formula; space group; system; functional; ionization energy [eV]; experiment
SbAsTe3; C2/m; (201) surface, ending in Te over Te and As, from the bulk band edges; r2SCAN+rVV10; 4.8; -
Ag3InGa2Se6; I-4; (110) facet, top layer 3 Se, then Ag3In2Ga, from the bulk band edges; HSE06; 6.0; -
Ru2SeS3; P2_1; (100) facet, top layer SeS, then 2 Ru, from the bulk band edges; HSE06; 5.8; -
AgRuO3; R-3; (10-14) facet, top layer Ag, then RuO, from the bulk band edges; HSE06; 7.0; -
Sr3PdIrO6; C2/c; (110) surface, ending in SrO over O, from the bulk band edges; r²SCAN; 3.5; -
KCuZrSe3; Cmcm; (011) facet, top layer Cu, then 2 Se, from the bulk band edges; r²SCAN; 4.8; -
Ba2ZnO3; C2/c; (001) facet, top layer O, then Ba, from the bulk band edges; r²SCAN; 4.3; -
Ba2CaWN4; Fddd; (101) surface, ending in Ba over Ca, from the bulk band edges; r²SCAN; 2.1; -
Cs2LiLuCl6; Fm-3m; (110) facet, top layer half a layer of Cl, then Cs2LiLuCl2, from the bulk band edges; r2SCAN+rVV10; 7.9; -
SrCuO2(O2); P-1; (100) surface, ending in O over O, O and Sr, from the bulk band edges; HSE06; 6.6; -
SrMnSbF; P4/nmm; (101) facet, top layer Sb, then MnF, from the bulk band edges; HSE06; 4.9; -
Cu2CdSnSe2S2; Fmm2; (100) surface, ending in CdSnS2 over Cu2Se2, from the bulk band edges; HSE06; 5.4; -
Ag3SnP7; P2_1/m; (001) facet, top layer 3 Ag, then 3 P, from the bulk band edges; HSE06; 4.9; -
Mg6ZrO8; Fm-3m; (100) facet, top layer O, then Mg4O2, from the bulk band edges; r²SCAN; 5.7; -
Ta2Co2AlSb; I-42d; (110) facet, top layer Ta2Co2AlSb, then Ta2Co2AlSb, from the bulk band edges; HSE06; 4.9; -
MgSn2O3; Pnma; (001) facet, top layer Sn, then O, from the bulk band edges; r²SCAN; 4.6; -
BaMn(CO3)2; R-3; (10-14) surface, ending in O over O and O, from the bulk band edges; HSE06; 5.9; -
Heusler Fe2CrSi; -; (110) facet, top layer Fe2CrSi, then Fe2CrSi, from the bulk band edges; r²SCAN; 4.9; -
α-Cu2P2O7; C2/c; (110) facet, top layer 3 O, then Cu, from the bulk band edges; r²SCAN; 6.8; -
ilmenite ZnSnO3; -; (10-14) facet, top layer O, then 2 O, from the bulk band edges; HSE06; 8.6; -
CaMg5As4; P-3m1; (10-10) facet, top layer half a layer of Mg2As2, then half a layer of Mg2As2 and CaMg, from the bulk band edges; r²SCAN; 5.1; -
CuBS2; P2_1; (100) facet, top layer S, then Cu, from the bulk band edges; HSE06; 6.1; -
AgSCN; C2/c; (10-1) surface, ending in S over C, from the bulk band edges; r²SCAN; 5.9; -
AsO2; Pnma; (001) surface, ending in 2 O (out of AsO2) over As, As (out of AsO2), 2 O, 2 O, AsO2, As, As and AsO2, from the bulk band edges; HSE06; 8.4; -
Mg3Fe2O7; Cmc2_1; (100) facet, top layer O, then Mg, from the bulk band edges; r2SCAN+U; 5.4; -
SiO2; C2221; (110) surface, ending in O over Si, from the bulk band edges; HSE06; 10.3; SiO2 (amorphous): ionisation energy = 9.4 eV
Ca2Sb2O2Se3; C2/m; (001) facet, top layer half a layer of Se, then Sb, from the bulk band edges; HSE06; 4.7; -
Ag2CdSiTe2Se2; C2; (110) facet, top layer half a layer of Cd, then Te, from the bulk band edges; HSE06; 5.5; -
MgTeO4; P2/c; (010) facet, top layer 2 O, then Mg, from the bulk band edges; HSE06; 8.5; -
Lu2WO6; P2/c; (001) facet, top layer half a layer of Lu, then 2 O, from the bulk band edges; HSE06; 7.3; -
Cd4OS3; Pmn21; (110) surface, ending in S over Cd and S, from the bulk band edges; r²SCAN; 6.5; -
ZnCN2; I-42d; (310) facet, top layer Zn, then N, half a layer of C2N4, C, Zn, N and Zn, from the bulk band edges; HSE06; 6.7; -